compound, case, theory, remark, result
α-cristobalite SiO2(101) with 4.9 single silanols per nm², "etch step (*O)3HfF + HCl(g) → (*O)2HfClF···*OH (HCl adding across the Hf-O back bond; Hf in place of the reacting Si atom), 1.63 nm² cell", HSE06-D3(BJ)//r2SCAN+rVV10 with a ωB97M-V cluster correction, r2SCAN+rVV10 missed its lab check on barriers, transition-state energy relative to the separated reactants -0.13 eV; ΔE‡_rev 0.56 eV
bare Ru(0001), "reaction Ru(EtCp)(NC4H4) → Ru(EtCp)* + NC4H4* (Ru(EtCp)(NC4H4) = (ethylcyclopentadienyl)(pyrrolyl)ruthenium) at a full inhibitor layer of (dimethylamino)trimethylsilane (bound by SiMe3(NMe2) → SiC5H14N* + ½ H2; 1.9 per nm²), less one molecule per cell,, 1.57 nm² cell", r2SCAN+rVV10, "not checked against measurements; from a constrained structure, not a true saddle", "transition-state energy relative to the separated reactants -1.36 eV; E_TS − E_IS, with the adsorbed state as initial state (IS) 0.90 eV; TS energy on the inhibited surface relative to that on the uninhibited surface, each at its best site 2.24 eV"